Simulation summary

formula & space group & method & calculated bandgap energy [eV] \\
\hline
RbTlMnBr4 & P21/m & HSE06 & 4.64 \\